- AgCu2GaS4 (Pmn21), -1% uniaxial strain along [001]: r2SCAN density of states within about 0.4 eV of the Fermi level 0.665 states/eV per atom, energy relative to the unstrained cell 0.599 meV/atom, uniaxial stress, positive in tension -0.971 GPa
- trigonal Ta5W4 intermetallic (P-3m1): PBEsol formation energy -0.09 eV per atom
- Cu3N (Pm-3m), -0.8% biaxial strain in the (110) plane: PBEsol energy relative to the unstrained cell 0.985 meV/atom, mean in-plane stress, positive in tension -1.492 GPa
- orthorhombic Ga2GeTe (Fdd2), I-42d-type ordering: r2SCAN lattice constant a 8.433 Å, lattice constant b 8.436 Å, lattice constant c 11.93 Å, density 5.315 g/cm³, mean distance to the nearest neighbour 2.516 Å
- tetragonal BaCo2Pb2 intermetallic (I4/mmm): PBEsol net magnetic moment 0.20 μB per atom
- orthorhombic WCrCo6 intermetallic (Pmm2): PET-OMat-S (machine-learned potential) volume 11.1 Å³ per atom
- tetragonal Pt4NiCd intermetallic (P4/mmm): LDA (remark: without LO-TO splitting) highest zone-center phonon frequency 254 cm⁻¹
- tetragonal Ti2Nb3Ru5 intermetallic (P4/mmm): PBEsol (remark: without LO-TO splitting) highest zone-center phonon frequency 292 cm⁻¹
- trigonal ordered Ga0.75Al0.25Te0.25Se0.75 (P3m1), 3 GPa: rev-vdW-DF2 hole mass (harmonic mean over directions) 0.163 m_e
- orthorhombic Ni3GeS4 (Pmm2): r²SCAN+rVV10 density of states within about 0.2 eV of the Fermi level 0.720 states/eV per atom
- orthorhombic ordered NbMo0.5W0.5S4 (Pmm2): rVV10 formation energy -1.04 eV per atom
- hexagonal CeNiCd intermetallic (P-62m): r2SCAN lattice constant a 7.383 Å, lattice constant c 3.879 Å, density 8.468 g/cm³, mean distance to the nearest neighbour 2.793 Å
- cubic CrRh3 intermetallic (Pm-3m), +2% equibiaxial strain in (001): mBEEF (remark: doubtful) energy relative to the unstrained cell 10.57 meV/atom, mean in-plane stress, positive in tension 6.654 GPa
- tetragonal CdCN2 (cadmium cyanamide) (I-42d): PBEsol elastic constant C13 65.31 GPa, elastic constant C33 151.2 GPa, elastic constant C44 13.54 GPa, Poisson's ratio (Hill average) 0.392, longitudinal speed of sound in a polycrystal 4.218 km/s, transverse speed of sound in a polycrystal 1.778 km/s
- BaSrTi2O6 (Cm): r2SCAN volume 12.5 Å³ per atom
- Na2PdS2 (Cmc21): vdW-DF-C09 mean electron effective mass 0.68 electron masses
- orthorhombic La4PtSeS2 (Imma), Imma ordering, 46% unlike pairs: r2SCAN volume 27.1 Å³ per atom
- Zr4P3O (Cmmm): PBEsol volume 16.5 Å³ per atom
- cubic Cd6SiO8 (Fm-3m), 2 GPa: mBEEF volume 13.1 Å³ per atom
- CdSnBi2 (Fm-3m), at 3 GPa: LDA density of states within about 0.2 eV of the Fermi level 0.562 states/eV per atom, mean Fermi velocity 8.948 10⁵ m/s
- tetragonal HfCr4Ga3 intermetallic (P4/mmm): PBEsol net magnetic moment 1.15 μB per atom
- trigonal Ta2HfS2Se4 (P3m1): EV93 computed band gap 0.00 eV
- orthorhombic ordered Sn0.25Ge0.125Si0.625 (Amm2): PBEsol formation energy 0.12 eV per atom
- KCoBr3 (P63/mmc), spins ferromagnetic: PBEsol net magnetic moment 0.56 μB per atom
- trigonal calcium iron lead oxide (Ca3Fe2PbO9) (P-3m1), in the Ba3Fe2PbO9 lattice: HSE06 net magnetic moment 0.53 μB per atom
- monoclinic MnPdSeS3 (Cm): r²SCAN+rVV10 lattice constant a 12.40 Å, lattice constant b 3.491 Å, lattice constant c 6.028 Å, density 4.886 g/cm³, mean distance to the nearest neighbour 2.368 Å, β of the conventional cell 118.7 °
- tetragonal RhCo4Ga5 intermetallic (P4/mmm), -0.5% axial strain in the [001] direction: PBEsol net magnetic moment 0.07 μB per atom
- rhombohedral yttrium palladium copper silicide (YPd4Cu2Si) (R-3m), -0.75% equibiaxial strain in (0001): PBEsol volume 14.8 Å³ per atom
- tetragonal iron cobalt platinum nitride (FeCo2PtN) (P4/mmm), -1% equibiaxial strain in (001): SevenNet-0 (machine-learned potential) volume 10.6 Å³ per atom
- Rb2PdPtO4 (Amm2), -2.4% biaxial strain in the (100) plane: r2SCAN density of states within about 0.2 eV of the Fermi level 0.699 states/eV per atom, energy relative to the unstrained cell 5.892 meV/atom, mean in-plane stress, positive in tension -1.657 GPa
- rhombohedral SnGe3Si10 (R3m), +2% equibiaxial strain in (0001): r2SCAN volume 22.2 Å³ per atom
- YbFCl (P4/nmm), at 12 GPa: Hartree-Fock reflectance at 589 nm 4.898 %, refractive index at 589 nm 1.568, extinction coefficient at 589 nm 0.000, refractive index at 193 nm 1.609, extinction coefficient at 193 nm 0.000